Simulation summary

## Fe5Si (space group Cmmm, No. 65)
r²SCAN results
Vzz at the Si nucleus: 1.22 ×10²¹ V/m²
(Vxx − Vyy)/Vzz at the Si site: 0.02